Simulation summary

[DD-r2SCAN] rhombohedral perovskite LAO, magnesium incorporated on the aluminum sublattice (Mg_Al), total spin moment of 2 μB in the +1 charge state and 1 μB in the 0 charge state: (0/+) donor level above the valence band = 0.64 eV, (0/+) donor level below the conduction band = 5.61 eV